First-principles data

ordered Si0.5Sn0.5 (space group P6_3mc, no. 186) (biaxially strained by +2% in the (0001) plane) was studied in r2SCAN, where its strain normal to the (0001) plane equals -0.622 %.
Within HSE06, ordered Zn0.5Hg0.5S0.25Se0.75 (space group P3m1, no. 156) (biaxially strained by +1.6% in the (0001) plane) is found to have a strain normal to the (0001) plane of -1.080 %.